Calculated properties

Task: estimate the r2SCAN+rVV10 result for one triplet O2 molecule in BSG oxide with a 4:15 B-to-Si atomic ratio (simulation cell Si30B8O72) (at one cell's bottleneck, in a ring of 6 Si, 2 B and 8 O atoms, centred 2.05 Å from the nearest atom of the undisturbed glass, closest contact O to O 2.43 Å) (remark: not checked against measurements; the glass is a bond-switching model; the search can miss sites where the gas takes an electron or reacts).
Answer: barrier to permeation (highest point of the easiest path through the glass, relative to the free gas) 0.74 eV, barrier to diffusion (highest point of the easiest path through the glass, relative to the lowest site) 1.03 eV and zero-point correction to the barrier to permeation 0.05 eV

Q: What does transition-state theory on RPBE//r2SCAN+rVV10 give for the reaction (O)2Sn(NMe2)2* + H2O → (O)2Sn(NMe2)(OH)* + HNMe2 (co-reactant's ligand exchange; following O-H* + Sn(NMe2)4 → O-Sn(NMe2)3* + HNMe2 and then O-H* + O-Sn(NMe2)3* → (O)2Sn(NMe2)2* + HNMe2; the grafted Sn is bonded to two O of the surface) on a-SiO2 at a surface coverage of 4.1 OH/nm² (A_cell = 1.45 nm²) (remark: r2SCAN+rVV10 missed its lab check on barriers; one patch of a glass that a learned potential made)?
A: The log10 of the rate of crossing the barrier in s⁻¹ (from the gas at 1 Torr, per free site, 100 °C) is -7.9, the log10 of the rate of crossing the barrier in s⁻¹ (from the gas at 1 Torr, per free site, 200 °C) is -5.9, the log10 of the rate of crossing the barrier in s⁻¹ (from the gas at 1 Torr, per free site, 300 °C) is -4.6 and the log10 of the rate of crossing the barrier in s⁻¹ (from the gas at 1 Torr, per free site, 400 °C) is -3.7.

Task: estimate the CCSD(T)//ωB97X-D3(BJ) result for gas-phase Fe(CO)(NO)2 fragmentation yielding Fe(NO)2 and CO (remark: not checked against measurements).
Answer: bond dissociation energy at 0 K 1.30 eV

Q: What does r2SCAN + Boltzmann transport give for fluorite PtAl2(110) with 16.2 O atoms per nm², deposited at random and annealed (2-sample average, 148 Å² lateral cell) (remark: this method missed its lab check on pure metals)?
A: The diffuseness 1 - p of electron scattering (share of drift momentum lost, 0 if specular) is 0.860, the added resistivity times thickness per surface of a thick film (averaged over current directions) is 12.51 μΩ cm nm, the added resistivity times thickness per surface of a thick film (current along [1-10]) is 12.09 μΩ cm nm and the added resistivity times thickness per surface of a thick film (current along [001]) is 12.93 μΩ cm nm.

Task: estimate the HSE06+D3(BJ)//r2SCAN+rVV10 result for the clean InP(110) surface with an adsorbed Mg_4 cluster (most favorable adsorption geometry found, cluster unreacted with the surface) (remark: the same calculation in r2SCAN+rVV10 missed its lab check; the intact adatom is only metastable; a much lower form may have been missed; rests on an intact structure that is metastable against reacting with the surface; the flat form isn't level).
Answer: binding energy per atom against isolated adatoms (positive if bound) -0.17 eV

Task: estimate the PBEsol on rescaled r2SCAN geometries result for a freestanding (110) thin film (t = 1.74 nm) of TaC (Fm-3m) (at 300 K, for charge transport in the [1-10] direction in a slab of 11 atomic planes) (remark: not checked against measurements).
Answer: ballistic conductance per width (Fermi level shifted by -0.2 eV) 15.7 G₀/nm, ballistic conductance per width (Fermi level shifted by -0.1 eV) 15.4 G₀/nm, ballistic conductance per width (Fermi level shifted by +0.1 eV) 15.5 G₀/nm and ballistic conductance per width (Fermi level shifted by +0.2 eV) 14.8 G₀/nm

Task: estimate the PBEsol on HSE06 geometries result for Mn on the Ti site in tetragonal SrTiO3 (charge 0, spin 3/2, about C1 symmetry, nucleus: O with 1 Mn at 1.86 Å, 1 Ti at 2.07 Å and 4 Sr at 2.68 to 2.76 Å, 1.86 Å from the atom with the most spin, mean of 2 alike) (remark: some of the distortion may be the host's own; its structure isn't quite that of the measured centre).
Answer: isotropic ¹⁷O hyperfine coupling a -0.08 MHz, axial ¹⁷O hyperfine coupling b (A∥ = a + 2b) 3.81 MHz, quadrupole coupling eQVzz/h of ¹⁷O -4.32 MHz and net spin on the atom (in its Voronoi cell) 0.072 electrons

Task: estimate the rev-vdW-DF2//r2SCAN+rVV10 result for the reaction I(g) → I(surface) on clean Al(100) surface after uptake of 6.3 I atoms/nm² (1.27 nm² slab cell) (remark: r2SCAN+rVV10 missed its lab check; a rebuilt layer, which a real surface needn't reach).
Answer: mean reaction energy (from zero up to this coverage) -2.61 eV

Q: What does harmonic transition-state theory on RPBE//rev-vdW-DF2 give for the dissociation step *CH3OH → *CH3 + *OH on Cl/Mo(321) with 7.2 Cl atoms per nm² already on the surface (slab cell with a surface area of 1.11 nm²)?
A: The log10 of the forward rate constant in s⁻¹ (200 °C) is 4.9, the log10 of the forward rate constant in s⁻¹ (300 °C) is 6.5, the log10 of the forward rate constant in s⁻¹ (400 °C) is 7.7 and the log10 of the backward rate constant in s⁻¹ (300 °C, per site at unit coverages) is -5.0.

Task: estimate the CCSD(T) with measured sublimation enthalpies and rev-vdW-DF2's formation energy of the solid result for the reaction MoOCl4(g) + Si3H8(g) → MoSi2(s) + SiCl4(g) + 3 H2(g) + H2O(g).
Answer: reaction enthalpy at 298 K -6.28 eV

Q: What does HSE06 on r2SCAN geometries give for C substituting for Si at the 90° Si-core basal Shockley partial in SiC (P63mc) (4H polytype, Burgers vector 1/3⟨1-100⟩, line along ⟨11-20⟩, glide plane (0001), core structure: glide set, with the double-period reconstruction, one defect per 12.3 Å of line) (remark: the same calculation in r2SCAN missed its lab check in Si)?
A: The binding energy to the dislocation (positive if they attract, Fermi level 0.6 eV above the valence band) is 2.05 eV and the binding energy to the dislocation (positive if they attract, Fermi level 2.91 eV above the valence band) is 1.39 eV.

Task: estimate the RPBE on r2SCAN geometries result for Ta migration by the vacancy mechanism in Mo2C (Pbcn) (on Mo's site, paired with a vacancy of Mo, axes a < c < b) (remark: the same calculation in r2SCAN missed its lab check).
Answer: activation energy of diffusion at a fixed vacancy concentration 2.58 eV

Task: estimate the DFT-LDA result for zinc blende Zn0.67Mg0.33O with Ca on 4.17% of the cation sites (stress-free, one quasi-random Zn30Mg16Ca2O48 cell) (remark: the same calculation in HSE06 missed its lab check).
Answer: calculated band gap (counting any defect levels) 1.60 eV

Q: What does r2SCAN + harmonic transition-state theory give for dangling bond on a germanium atom with two Ge and one O nearest neighbors, in the vicinity of the Al2O3/Ge(001) interface (0.3 Å into the Ge from interface 2, the lower (001) face of Ge against Al2O3, total charge 0, reaction: Ge-H + HF → Ge-F + H2) (remark: one path at one site in one model; the products have a lower arrangement; only H's modes are counted; no tunnelling; not checked against measurements)?
A: The kinetic isotope effect on the reverse rate, hydrogen over deuterium (at 125 °C) is 2.1 and the kinetic isotope effect on the reverse rate, hydrogen over deuterium (at 400 °C) is 1.9.

Q: What does PBEsol (partly with r2SCAN force constants) + T-matrix and Boltzmann transport give for interstitial Al in zinc-blende GaP (F-43m) (charge +1, no free-carrier scattering, 1e20 defects/cm³) (remark: the same calculation in r2SCAN missed its lab check on dopants that give free carriers; the defect's scattering is probably a little low; may not be converged in the phonon mesh)?
A: The lattice thermal conductivity at 300 K (free paths limited by boundaries to 20 nm) is 5.47 W/(m K), the lattice thermal conductivity at 300 K (free paths limited by boundaries to 100 nm) is 10.2 W/(m K) and the lattice thermal conductivity at 300 K (free paths limited by boundaries to 1000 nm) is 18.3 W/(m K).

Q: What does RPBE//r2SCAN+rVV10 give for the removal of one surface atom as SiS(g) on rearranged bare-surface C54-TiSi2(001) with 0.6 S atoms per nm² adsorbed (1.57 nm² slab cell) (remark: not checked against measurements; a rebuilt layer, which a real surface needn't reach; an upper bound)?
A: The removal energy (at the easiest site found, with any ligands taken from the surface) is 3.40 eV.

Q: What does r2SCAN+rVV10//rev-vdW-DF2 give for Rh(C2H4)2(C5H7O2) on H-precovered Rh(211) (11.2 H per nm²) (1.78 nm² cell, acac: acetylacetonate) (remark: the same calculation in rev-vdW-DF2 missed its lab check on clean surfaces; the slab's lower magnetic state isn't used)?
A: The adsorption energy (negative if bound) is -2.69 eV and the change in adsorption energy from the clean surface (positive if weaker) is 0.69 eV.

Q: What does PBEsol on HSE06 geometries give for N on the O site neighboring Zr on the Hf site in HfO2 (Pca21) (charge 0, spin 1/2, on the O site with 3 Hf at a mean 2.10 Å, about C1 symmetry, nucleus: Hf with 6 O at 2.04 to 2.26 Å and 1 N at 2.18 Å, 2.18 Å from the atom with the most spin) (remark: the electron may be partly the host's own; the isotropic part lacks core polarization)?
A: The isotropic ¹⁷⁷Hf hyperfine coupling a is -17.3 MHz and the axial ¹⁷⁷Hf hyperfine coupling b (A∥ = a + 2b) is -0.31 MHz.

Task: estimate the r2SCAN+rVV10 result for the band of the antisymmetric deformation of CH3 bonded to Ru and Si (mixed with the antisymmetric deformation of CH3 bonded to Si; the higher in wavenumber of 2 such; 2 modes per cell) at the reacting site before the step SiMe3* → SiMe2* + Me* (earlier: SiMe3(NMe2) dissociates at its bond to NMe2) on bare Ru(0001) surface (1.0 nm² per periodic cell) (remark: not checked against measurements).
Answer: infrared intensity (per cell, field normal to the surface) 1.2 km/mol

Q: What does HSE06 hybrid DFT give for Te on the As site neighboring an As vacancy in cubic GaAs (M_tot = 1 μ_B at q = +1, M_tot = 0 μ_B at q = 0) (remark: one charge is never the lowest (negative U); from an extrapolated curve; such values missed their lab check)?
A: The relaxation energy (charge +1, from the geometry of charge 0) is 0.42 eV.

Q: What does r2SCAN meta-GGA give for vacancy-mediated Cu diffusion in IrSi (Pnma) (Si-substitutional, in a pair with V_Si, axes chosen so that c > a > b, rich limits at Δμi = 0 or zero vacancy formation energy, whichever is reached first, without other compounds) (remark: this method missed its lab check; diffusion in real samples may be far faster)?
A: The activation energy of diffusion with equilibrium vacancies (Ir-rich) is 2.50 eV and the activation energy of diffusion with equilibrium vacancies (Si-rich) is 3.96 eV.

Q: What does ωB97X-D3(BJ) give for the gas-phase formation of VO(SiCl3)Cl2 and HCl from VOCl3 and SiHCl3 by silylation?
A: The V-Cl distance (reacting bond in the first reactant) is 2.12 Å, the V-Cl Mayer bond order (reacting bond in the first reactant) is 1.12, the Hirshfeld charge on the V in the first reactant is 0.45 e, the H-Si distance (reacting bond in the second reactant) is 1.47 Å and the H-Si Mayer bond order (reacting bond in the second reactant) is 0.94.

Q: What does r2SCAN with HSE06 band edges give for Er on Ta's site in Ta3N5 (Cmcm) (on the 4c site with 6 N neighbours at a mean 2.08 Å) (remark: a charge may not be stable)?
A: The zero phonon line (electron capture at charge +2) is 1.43 eV, the relaxation energy (electron capture at charge +2) is 0.63 eV, the mean phonon energy (electron capture at charge +2) is 90 meV, the classical barrier to nonradiative capture (electron capture at charge +2) is 0.25 eV and the emission width at 300 K (electron capture at charge +2) is 0.58 eV.

Task: estimate the binary-encounter-Bethe (BEB) theory on G0W0 levels//ωB97X-D3(BJ) result for gaseous MeOCH2CH2OMe (name: 1,2-dimethoxyethane) (remark: not checked against measurements).
Answer: electron-impact ionization rate coefficient (Maxwellian electrons, kT = 2 eV) 2.3e-16 m³/s, electron-impact ionization rate coefficient (Maxwellian electrons, kT = 3 eV) 2.1e-15 m³/s, electron-impact ionization rate coefficient (Maxwellian electrons, kT = 5 eV) 1.6e-14 m³/s and electron-impact ionization rate coefficient (Maxwellian electrons, kT = 10 eV) 9.2e-14 m³/s